Calculated properties

Formula	Symmetry	Method	Remark	Enthalpy of mixing ΔH_mix from the Pmn21 end members GaAlNP and GaBNP [meV per atom]
Al1 B1 Ga2 N2 P2	Pm	SCAN	doubtful: it includes the strain energy of another functional's geometry	66.17